First-principles data

[DFT-LDA] Ti4O5 (I4/m): density of states within about 0.2 eV of the Fermi level = 0.441 states/eV per atom
[GGA-PBE] Cd3ZnTe4 (P-43m), Cl substitutional on Te, 1-in-16 replacement: calculated widest gap near the Fermi level = 0.636 eV, calculated gap between filled and empty levels = 0.000 eV
[GGA-PBEsol] Ti2MoWS8 (Pm): density of states within about 0.4 eV of the Fermi level = 0.291 states/eV per atom
[GGA-PBEsol] InAlCTe (R3m), As substitutional on Te, x_As = 25%: lattice constant a = 3.817 Å, lattice constant c = 20.23 Å, mean distance from the doped site to its 3 nearest neighbours = 2.442 Å, change in volume per atom = -3.720 %